{"formula": "Ga2ZnGeN4", "sg": "I-42m, tetragonal", "case": "(110)-oriented surface", "xc": "r2SCAN+rVV10", "E_surf [J m⁻²]": 2.22}
{"formula": "FeB-type NiY", "case": "(001)-oriented surface, without spin polarization", "xc": "r2SCAN", "E_surf [J m⁻²]": 1.28}